Computed values

transition-state theory on r²SCAN+rVV10 run on amorphous SiO₂ with 4.1 OH groups per square nanometer, reaction O-H* + O-Ni(acac)* → (O)2Ni* + Hacac (later ligand exchange; following O-H* + Ni(acac)2 → O-Ni(acac)* + Hacac; the grafted Ni is bonded to one O, one OH and one Si of the surface), A = 1.45 nm² per surface cell (remark: this method missed its lab check on barriers; a second program differs on some of this step's energies; a spin crossing wasn't calculated; a structure isn't fully relaxed; one patch of a glass that a learned potential made; the products lie above the transition state) finished: log10 of the rate constant in s⁻¹ at 100 °C = 3.3, log10 of the rate constant in s⁻¹ at 200 °C = 5.2, log10 of the rate constant in s⁻¹ at 300 °C = 6.5, log10 of the rate constant in s⁻¹ at 400 °C = 7.3